DFT results

cobalt disilicide (space group Fm3̄m), Rhᵢ by RPBE on r2SCAN geometries (remark: not checked against measurements; it pushes an atom of Co off its site) => E_sol(Rh) vs. bulk Rh -0.68 eV
NbN (space group P-6m2), Cd on N's site, rich limits set by the pure elements or spontaneous vacancies, ignoring other compounds by DFT-r2SCAN (remark: not checked against measurements; a structure wasn't relaxed in its final electronic state) => heat of solution of bulk cadmium at the Nb-rich limit 10.24 eV, heat of solution of bulk cadmium at the N-rich limit 12.90 eV
V2N (space group P-31m), Ge on V's site, rich limits set by the pure elements or spontaneous vacancies, ignoring other compounds by DFT-r2SCAN (remark: not checked against measurements) => heat of solution of bulk germanium at the V-rich limit 3.69 eV, heat of solution of bulk germanium at the N-rich limit 2.05 eV
titanium monoaluminide (space group P4/mmm), Br bound to the Ti vacancy, Br coordinated by 4 Ti and 8 Al, vacancy formation energy included, Br referenced to Br₂ gas and removed Ti to elemental Ti by r2SCAN+rVV10 on rescaled r2SCAN geometries (remark: not checked against measurements; run without spin, though r2SCAN would give the crystal moments) => heat of solution without zero-point correction 2.11 eV, solution energy with zero-point vibrational energy (ZPVE) evaluated at the r2SCAN level 2.13 eV